When a hafnium vacancy in m-HfO2 (net magnetization 1 μB (q = -3), 0 μB (q = -4)) is calculated with HSE06 (remark: one charge is never the lowest (negative U); the carrier changes its orbital on the way; such barriers missed their lab check, and real ones can be far lower), the classical barrier for electron capture at charge state -3 (configuration-coordinate diagram) is 0.70 eV and the Marcus barrier height for electron trapping at the defect with charge -3 is 0.95 eV.

We ran HISS on selenium replacing nitrogen in beta-Si3N4 (3-fold Si-coordinated N site, mean distance 1.74 Å, total magnetic moment 0 μB for q = +1 and 1 μB for q = 0, metastable configuration for q = 0) (remark: one charge is never the lowest (negative U); such barriers missed their lab check, and real ones can be far lower) and found that its classical barrier to hole trapping by the defect in charge state 0, from configuration-coordinate curves is 1.85 eV.

We ran HISS on Be on C's site in 4H-SiC (P63mc) (on the quasi-cubic site of C, net spin 2 μB at charge +2 and 3 μB at charge +1, in a metastable form at charge +2) (remark: it has rearranged away from the named sites; one charge is never the lowest (negative U); one vibration describes it poorly; such barriers missed their lab check, and real ones can be far lower) and found that its classical barrier to hole trapping by the defect in charge state +1, from configuration-coordinate curves is 0.02 eV and its Marcus barrier for valence-band hole capture by the +1 charge state is 0.01 eV.

We ran r²SCAN on nickel replacing gallium in Ga1 N1 (net magnetization 3 μB (q = 0), 2 μB (q = -1)) (remark: from an extrapolated curve; such barriers missed their lab check, and real ones can be far lower) and found that its classical barrier for electron capture at charge state 0 (configuration-coordinate diagram) is 0.09 eV.